Simulation summary

| crystal | system | method | Hirshfeld charge on the Cu in the first reactant [e] | C-I distance (reacting bond in the second reactant) [Å] | C-I Mayer bond order (reacting bond in the second reactant) | Hirshfeld charge on the C at the reaction site in the second reactant [e] |
|---|---|---|---|---|---|---|
| gas-phase oxidative addition Cu(hfac) + CH3CH2I → Cu(C2H5)(hfac)I | hfac: hexafluoroacetylacetonate | ωB97X-D3(BJ) | 0.47 | 2.13 | 1.03 | -0.08 |